DFT results

At the rev-vdW-DF2 level, an ultrathin sheet of TaS2 (bilayer, one layer rotated by 180°, S directly above S) shows a mean density of states in a window of roughly ±0.2 eV centred on EF of 0.513 states/eV per atom and an interlayer binding energy of the bilayer of 0.266 J/m2.
At the DFT-LDA level, a sheet of GeSb2S4 (two layers, turned 180°, S over Ge) shows a mean density of states in a window of roughly ±0.2 eV centred on EF of 0.108 states/eV per atom.
According to GGA-PBEsol, a sheet of NbS2 has a mean density of states in a window of roughly ±0.2 eV centred on EF of 0.848 states/eV per atom.
According to DFT-LDA, an ultrathin sheet of VS2 has a mean density of states in a window of roughly ±0.2 eV centred on EF of 0.908 states/eV per atom and a maximum local spin moment of 0.006 μ_B.
According to PBE+D3(BJ), an ultrathin sheet of Ge2P2Te (180°-twisted bilayer with P directly above non-interfacial P) has a mean density of states in a window of roughly ±0.2 eV centred on EF of 0.381 states/eV per atom and an interlayer binding energy of the bilayer of 0.562 J/m2.
According to DFT-LDA, an ultrathin sheet of ZrCl (parallel bilayer, Cl-on-Zr stacking) (remark: doubtful) has a mean density of states in a window of roughly ±0.2 eV centred on EF of 0.251 states/eV per atom.
At the SCAN level, a sheet of HfSTe (two layers, turned 180°, S over Te) shows a mean density of states in a window of roughly ±0.2 eV centred on EF of 0.161 states/eV per atom.
According to LDA (VWN), an ultrathin sheet of IrO2 (bilayer, one layer rotated by 180°, O directly above O) has a mean density of states in a window of roughly ±0.2 eV centred on EF of 0.820 states/eV per atom.
At the rev-vdW-DF2 level, an ultrathin sheet of SnSTe (bilayer, parallel stacking, Te over Te) shows a mean density of states in a window of roughly ±0.2 eV centred on EF of 0.420 states/eV per atom and an interlayer binding energy of the bilayer of 0.314 J/m2.
At the r²SCAN level, a sheet of TaSTe (two layers, turned 180°, S over S) shows a mean density of states in a window of roughly ±0.2 eV centred on EF of 0.686 states/eV per atom.
According to r²SCAN, a sheet of TiSe2 (two layers, turned 180°, Se over a deeper Se) has a mean density of states in a window of roughly ±0.2 eV centred on EF of 0.265 states/eV per atom.
At the MS2 level, a sheet of NbNBr (two layers, turned 180°, Br over N) shows a mean density of states in a window of roughly ±0.2 eV centred on EF of 1.163 states/eV per atom.